At the HSE06 on r2SCAN+rVV10 geometries level, a rutile TiO2 supercell (8 formula units) with 1 Sn substituting for Ti ((001) layer biaxially strained by 0%, C2/m space group) (remark: not checked against measurements) shows a calculated energy band gap of 3.53 eV.